When the P-4m2 phase of Si3Ge in which antimony substitutes for 4.17% of the silicon atoms (1.5×10²¹ dopants per cm³) (ordered alloy, periodic array of neutral dopants, site beside 2 Si and 2 Ge, at the undoped r2SCAN lattice, site symmetry mm2, no spin-orbit coupling) is calculated with r2SCAN meta-GGA (remark: not checked against measurements; another form is close in energy, and other methods may prefer it; the sampled k-points may miss some valleys), the Fermi energy EF above the conduction-band minimum (CBM) is 0.516 eV.